Simulation summary

At the r2SCAN meta-GGA level, orthorhombic InMg₃Sc₂ [Fmmm] shows a Sc-3d N(E_F) per eV per Sc atom of 1.32, an In-5s N(E_F) per eV per In atom of 0.012 and an In-5p N(E_F) per eV per In atom of 0.42.